{"formula": "platinum indium phosphide Pt₅InP", "sg": "P4/mmm", "xc": "r²SCAN", "current spin polarisation (positive for majority spin) [%]": 0.00, "smallest principal plasma frequency [eV]": 3.24, "ħω_p (largest principal component) [eV]": 3.90, "resistivity × mean free path (ρλ) [10⁻¹⁶ Ω m²]": 29.1, "ρ_0λ along the optimal transport axis [10⁻¹⁶ Ω m²]": 22.3, "resistivity–mean free path product along the least favorable axis [10⁻¹⁶ Ω m²]": 34.3}
{"formula": "iron aluminum silicide Fe₅AlSi₄", "sg": "P4/mmm", "xc": "r²SCAN", "current spin polarisation (positive for majority spin) [%]": 0.00, "smallest principal plasma frequency [eV]": 3.20, "ħω_p (largest principal component) [eV]": 4.38, "resistivity × mean free path (ρλ) [10⁻¹⁶ Ω m²]": 19.1, "ρ_0λ along the optimal transport axis [10⁻¹⁶ Ω m²]": 16.3, "resistivity–mean free path product along the least favorable axis [10⁻¹⁶ Ω m²]": 29.7}
{"formula": "nickel rhodium silicide Ni₃RhSi₄", "sg": "Pm", "xc": "r²SCAN", "current spin polarisation (positive for majority spin) [%]": 0.00, "smallest principal plasma frequency [eV]": 2.98, "ħω_p (largest principal component) [eV]": 4.74, "resistivity × mean free path (ρλ) [10⁻¹⁶ Ω m²]": 17.0, "ρ_0λ along the optimal transport axis [10⁻¹⁶ Ω m²]": 13.1, "resistivity–mean free path product along the least favorable axis [10⁻¹⁶ Ω m²]": 32.5}
{"formula": "CdI2-type TiTe₂", "xc": "r2SCAN+rVV10", "current spin polarisation (positive for majority spin) [%]": 0.00, "root-mean-square Fermi speed ⟨v_F²⟩^(1/2) [10⁵ m/s]": 4.26, "smallest principal plasma frequency [eV]": 1.87, "resistivity × mean free path (ρλ) [10⁻¹⁶ Ω m²]": 30.6, "ρ_0λ along the optimal transport axis [10⁻¹⁶ Ω m²]": 24.4, "resistivity–mean free path product along the least favorable axis [10⁻¹⁶ Ω m²]": 62.9}
{"formula": "Sc2AsTe", "sg": "R-3m", "xc": "r²SCAN", "current spin polarisation (positive for majority spin) [%]": 0.00, "smallest principal plasma frequency [eV]": 2.58, "ħω_p (largest principal component) [eV]": 4.18, "resistivity × mean free path (ρλ) [10⁻¹⁶ Ω m²]": 18.4, "ρ_0λ along the optimal transport axis [10⁻¹⁶ Ω m²]": 14.7, "resistivity–mean free path product along the least favorable axis [10⁻¹⁶ Ω m²]": 37.0}
{"formula": "V₄CN", "sg": "C2/m", "xc": "r²SCAN", "current spin polarisation (positive for majority spin) [%]": 0.00, "smallest principal plasma frequency [eV]": 3.98, "ħω_p (largest principal component) [eV]": 4.27, "resistivity × mean free path (ρλ) [10⁻¹⁶ Ω m²]": 11.2, "ρ_0λ along the optimal transport axis [10⁻¹⁶ Ω m²]": 10.5, "resistivity–mean free path product along the least favorable axis [10⁻¹⁶ Ω m²]": 11.7}
{"formula": "yttrium hafnium nitride YHf₃N₄", "sg": "Cmmm", "xc": "r²SCAN", "current spin polarisation (positive for majority spin) [%]": 0.00, "smallest principal plasma frequency [eV]": 6.97, "ħω_p (largest principal component) [eV]": 7.44, "resistivity × mean free path (ρλ) [10⁻¹⁶ Ω m²]": 9.5, "ρ_0λ along the optimal transport axis [10⁻¹⁶ Ω m²]": 9.0, "resistivity–mean free path product along the least favorable axis [10⁻¹⁶ Ω m²]": 10.0}
{"formula": "ReIr₃ intermetallic", "sg": "P6₃/mmc", "xc": "r²SCAN", "current spin polarisation (positive for majority spin) [%]": 0.00, "smallest principal plasma frequency [eV]": 5.50, "ħω_p (largest principal component) [eV]": 5.80, "resistivity × mean free path (ρλ) [10⁻¹⁶ Ω m²]": 7.6, "ρ_0λ along the optimal transport axis [10⁻¹⁶ Ω m²]": 6.9, "resistivity–mean free path product along the least favorable axis [10⁻¹⁶ Ω m²]": 7.9}
{"formula": "yttrium aluminum germanide YAl₃Ge₃", "sg": "P6₃/mmc", "xc": "r²SCAN", "current spin polarisation (positive for majority spin) [%]": 0.00, "smallest principal plasma frequency [eV]": 1.95, "ħω_p (largest principal component) [eV]": 1.97, "resistivity × mean free path (ρλ) [10⁻¹⁶ Ω m²]": 69.3, "ρ_0λ along the optimal transport axis [10⁻¹⁶ Ω m²]": 59.2, "resistivity–mean free path product along the least favorable axis [10⁻¹⁶ Ω m²]": 105.0}
{"formula": "SrZr3N4", "sg": "R-3m", "xc": "r²SCAN", "current spin polarisation (positive for majority spin) [%]": 0.00, "smallest principal plasma frequency [eV]": 3.94, "ħω_p (largest principal component) [eV]": 4.87, "resistivity × mean free path (ρλ) [10⁻¹⁶ Ω m²]": 17.0, "ρ_0λ along the optimal transport axis [10⁻¹⁶ Ω m²]": 14.6, "resistivity–mean free path product along the least favorable axis [10⁻¹⁶ Ω m²]": 25.3}
{"formula": "Li₄CdIn₃ intermetallic", "sg": "P4̄m2", "xc": "r2SCAN+rVV10", "current spin polarisation (positive for majority spin) [%]": 0.00, "root-mean-square Fermi speed ⟨v_F²⟩^(1/2) [10⁵ m/s]": 10.94, "smallest principal plasma frequency [eV]": 5.38, "resistivity × mean free path (ρλ) [10⁻¹⁶ Ω m²]": 19.2, "ρ_0λ along the optimal transport axis [10⁻¹⁶ Ω m²]": 18.7, "resistivity–mean free path product along the least favorable axis [10⁻¹⁶ Ω m²]": 20.3}
{"formula": "In5Te6", "sg": "R-3m", "xc": "r2SCAN+rVV10", "current spin polarisation (positive for majority spin) [%]": 0.00, "root-mean-square Fermi speed ⟨v_F²⟩^(1/2) [10⁵ m/s]": 8.35, "smallest principal plasma frequency [eV]": 1.96, "resistivity × mean free path (ρλ) [10⁻¹⁶ Ω m²]": 25.1, "ρ_0λ along the optimal transport axis [10⁻¹⁶ Ω m²]": 18.4, "resistivity–mean free path product along the least favorable axis [10⁻¹⁶ Ω m²]": 94.6}
{"formula": "Ta2AuAl3", "sg": "P63/mmc", "xc": "r²SCAN", "current spin polarisation (positive for majority spin) [%]": 0.00, "smallest principal plasma frequency [eV]": 2.18, "ħω_p (largest principal component) [eV]": 3.46, "resistivity × mean free path (ρλ) [10⁻¹⁶ Ω m²]": 32.2, "ρ_0λ along the optimal transport axis [10⁻¹⁶ Ω m²]": 19.7, "resistivity–mean free path product along the least favorable axis [10⁻¹⁶ Ω m²]": 46.9}
{"formula": "Heusler Ni₂MgSb", "xc": "r2SCAN+rVV10", "current spin polarisation (positive for majority spin) [%]": 0.00, "root-mean-square Fermi speed ⟨v_F²⟩^(1/2) [10⁵ m/s]": 6.87, "smallest principal plasma frequency [eV]": 5.84, "resistivity × mean free path (ρλ) [10⁻¹⁶ Ω m²]": 10.1, "ρ_0λ along the optimal transport axis [10⁻¹⁶ Ω m²]": 10.1, "resistivity–mean free path product along the least favorable axis [10⁻¹⁶ Ω m²]": 10.1}
{"formula": "HfZrN2", "sg": "P4/mmm", "xc": "r²SCAN", "current spin polarisation (positive for majority spin) [%]": 0.00, "smallest principal plasma frequency [eV]": 8.99, "ħω_p (largest principal component) [eV]": 9.12, "resistivity × mean free path (ρλ) [10⁻¹⁶ Ω m²]": 6.7, "ρ_0λ along the optimal transport axis [10⁻¹⁶ Ω m²]": 6.6, "resistivity–mean free path product along the least favorable axis [10⁻¹⁶ Ω m²]": 6.8}
{"formula": "NaMgAu intermetallic", "sg": "Pnma", "xc": "r²SCAN", "current spin polarisation (positive for majority spin) [%]": 0.00, "smallest principal plasma frequency [eV]": 4.99, "ħω_p (largest principal component) [eV]": 5.12, "resistivity × mean free path (ρλ) [10⁻¹⁶ Ω m²]": 16.7, "ρ_0λ along the optimal transport axis [10⁻¹⁶ Ω m²]": 15.4, "resistivity–mean free path product along the least favorable axis [10⁻¹⁶ Ω m²]": 17.7}
{"formula": "Ti₂CAs", "sg": "P6₃/mmc", "xc": "r²SCAN", "current spin polarisation (positive for majority spin) [%]": 0.00, "smallest principal plasma frequency [eV]": 3.72, "ħω_p (largest principal component) [eV]": 4.95, "resistivity × mean free path (ρλ) [10⁻¹⁶ Ω m²]": 11.2, "ρ_0λ along the optimal transport axis [10⁻¹⁶ Ω m²]": 7.4, "resistivity–mean free path product along the least favorable axis [10⁻¹⁶ Ω m²]": 14.9}
{"formula": "sudburyite (PdSb)", "sg": "P63/mmc", "xc": "r²SCAN", "current spin polarisation (positive for majority spin) [%]": 0.00, "smallest principal plasma frequency [eV]": 6.88, "ħω_p (largest principal component) [eV]": 6.98, "resistivity × mean free path (ρλ) [10⁻¹⁶ Ω m²]": 10.3, "ρ_0λ along the optimal transport axis [10⁻¹⁶ Ω m²]": 10.3, "resistivity–mean free path product along the least favorable axis [10⁻¹⁶ Ω m²]": 10.3}
{"formula": "SrPtZn", "sg": "Pnma", "xc": "r²SCAN", "current spin polarisation (positive for majority spin) [%]": 0.00, "smallest principal plasma frequency [eV]": 3.77, "ħω_p (largest principal component) [eV]": 4.58, "resistivity × mean free path (ρλ) [10⁻¹⁶ Ω m²]": 20.6, "ρ_0λ along the optimal transport axis [10⁻¹⁶ Ω m²]": 16.9, "resistivity–mean free path product along the least favorable axis [10⁻¹⁶ Ω m²]": 24.1}
{"formula": "LaRhAl₆ intermetallic", "sg": "P4/mmm", "xc": "r²SCAN", "current spin polarisation (positive for majority spin) [%]": 0.00, "smallest principal plasma frequency [eV]": 3.85, "ħω_p (largest principal component) [eV]": 4.81, "resistivity × mean free path (ρλ) [10⁻¹⁶ Ω m²]": 18.4, "ρ_0λ along the optimal transport axis [10⁻¹⁶ Ω m²]": 16.1, "resistivity–mean free path product along the least favorable axis [10⁻¹⁶ Ω m²]": 26.1}
{"formula": "Ba₄SI₃", "sg": "P2/c", "xc": "r²SCAN", "current spin polarisation (positive for majority spin) [%]": 0.00, "smallest principal plasma frequency [eV]": 1.93, "ħω_p (largest principal component) [eV]": 2.64, "resistivity × mean free path (ρλ) [10⁻¹⁶ Ω m²]": 42.0, "ρ_0λ along the optimal transport axis [10⁻¹⁶ Ω m²]": 32.9, "resistivity–mean free path product along the least favorable axis [10⁻¹⁶ Ω m²]": 53.1}
{"formula": "MoCu4Si3", "sg": "P4/mmm", "xc": "r²SCAN", "current spin polarisation (positive for majority spin) [%]": 0.00, "smallest principal plasma frequency [eV]": 4.56, "ħω_p (largest principal component) [eV]": 4.82, "resistivity × mean free path (ρλ) [10⁻¹⁶ Ω m²]": 13.6, "ρ_0λ along the optimal transport axis [10⁻¹⁶ Ω m²]": 13.1, "resistivity–mean free path product along the least favorable axis [10⁻¹⁶ Ω m²]": 13.9}
{"formula": "calcium hafnium nitride CaHf₃N₄", "sg": "Cmmm", "xc": "r²SCAN", "current spin polarisation (positive for majority spin) [%]": 0.00, "smallest principal plasma frequency [eV]": 5.92, "ħω_p (largest principal component) [eV]": 6.26, "resistivity × mean free path (ρλ) [10⁻¹⁶ Ω m²]": 12.8, "ρ_0λ along the optimal transport axis [10⁻¹⁶ Ω m²]": 12.0, "resistivity–mean free path product along the least favorable axis [10⁻¹⁶ Ω m²]": 13.4}
{"formula": "Ti6Si2B", "sg": "P-62m", "xc": "r²SCAN", "current spin polarisation (positive for majority spin) [%]": 0.00, "smallest principal plasma frequency [eV]": 1.86, "ħω_p (largest principal component) [eV]": 4.46, "resistivity × mean free path (ρλ) [10⁻¹⁶ Ω m²]": 17.6, "ρ_0λ along the optimal transport axis [10⁻¹⁶ Ω m²]": 8.0, "resistivity–mean free path product along the least favorable axis [10⁻¹⁶ Ω m²]": 44.1}
{"formula": "Pd₄Sn intermetallic", "sg": "I4/m", "xc": "r²SCAN", "current spin polarisation (positive for majority spin) [%]": 0.00, "smallest principal plasma frequency [eV]": 5.82, "ħω_p (largest principal component) [eV]": 6.03, "resistivity × mean free path (ρλ) [10⁻¹⁶ Ω m²]": 10.1, "ρ_0λ along the optimal transport axis [10⁻¹⁶ Ω m²]": 10.0, "resistivity–mean free path product along the least favorable axis [10⁻¹⁶ Ω m²]": 10.2}
{"formula": "Cu3In", "sg": "Pmmn", "xc": "r²SCAN", "current spin polarisation (positive for majority spin) [%]": 0.00, "smallest principal plasma frequency [eV]": 7.74, "ħω_p (largest principal component) [eV]": 8.70, "resistivity × mean free path (ρλ) [10⁻¹⁶ Ω m²]": 8.1, "ρ_0λ along the optimal transport axis [10⁻¹⁶ Ω m²]": 7.6, "resistivity–mean free path product along the least favorable axis [10⁻¹⁶ Ω m²]": 8.8}
{"formula": "Sc5Si2Sb2", "sg": "Cmce", "xc": "r²SCAN", "current spin polarisation (positive for majority spin) [%]": 0.00, "smallest principal plasma frequency [eV]": 1.31, "ħω_p (largest principal component) [eV]": 2.19, "resistivity × mean free path (ρλ) [10⁻¹⁶ Ω m²]": 30.7, "ρ_0λ along the optimal transport axis [10⁻¹⁶ Ω m²]": 25.9, "resistivity–mean free path product along the least favorable axis [10⁻¹⁶ Ω m²]": 48.7}
{"formula": "Y5AlTe4", "sg": "I4/m", "xc": "r²SCAN", "current spin polarisation (positive for majority spin) [%]": 0.00, "smallest principal plasma frequency [eV]": 3.22, "ħω_p (largest principal component) [eV]": 3.82, "resistivity × mean free path (ρλ) [10⁻¹⁶ Ω m²]": 25.8, "ρ_0λ along the optimal transport axis [10⁻¹⁶ Ω m²]": 21.2, "resistivity–mean free path product along the least favorable axis [10⁻¹⁶ Ω m²]": 28.9}
{"formula": "lithium hafnium sulfide LiHf₃S₆", "sg": "P3̄m1", "xc": "r2SCAN+rVV10", "current spin polarisation (positive for majority spin) [%]": 0.00, "root-mean-square Fermi speed ⟨v_F²⟩^(1/2) [10⁵ m/s]": 4.80, "smallest principal plasma frequency [eV]": 0.24, "resistivity × mean free path (ρλ) [10⁻¹⁶ Ω m²]": 32.6, "ρ_0λ along the optimal transport axis [10⁻¹⁶ Ω m²]": 21.8, "plasma frequency along the a axis [eV]": 3.35}
{"formula": "gallium hafnium nitride GaHf₃N₂", "sg": "P6₃/mmc", "xc": "r²SCAN", "current spin polarisation (positive for majority spin) [%]": 0.00, "smallest principal plasma frequency [eV]": 2.78, "ħω_p (largest principal component) [eV]": 3.28, "resistivity × mean free path (ρλ) [10⁻¹⁶ Ω m²]": 20.2, "ρ_0λ along the optimal transport axis [10⁻¹⁶ Ω m²]": 17.9, "resistivity–mean free path product along the least favorable axis [10⁻¹⁶ Ω m²]": 27.2}
{"formula": "IrCu₃ intermetallic", "sg": "R3̄m", "xc": "r²SCAN", "current spin polarisation (positive for majority spin) [%]": 0.00, "smallest principal plasma frequency [eV]": 5.64, "ħω_p (largest principal component) [eV]": 7.05, "resistivity × mean free path (ρλ) [10⁻¹⁶ Ω m²]": 8.6, "ρ_0λ along the optimal transport axis [10⁻¹⁶ Ω m²]": 7.8, "resistivity–mean free path product along the least favorable axis [10⁻¹⁶ Ω m²]": 10.6}
{"formula": "platinum germanide Pt₅Ge", "sg": "C2/m", "xc": "r²SCAN", "current spin polarisation (positive for majority spin) [%]": 0.00, "smallest principal plasma frequency [eV]": 3.43, "ħω_p (largest principal component) [eV]": 5.73, "resistivity × mean free path (ρλ) [10⁻¹⁶ Ω m²]": 11.1, "ρ_0λ along the optimal transport axis [10⁻¹⁶ Ω m²]": 7.8, "resistivity–mean free path product along the least favorable axis [10⁻¹⁶ Ω m²]": 17.5}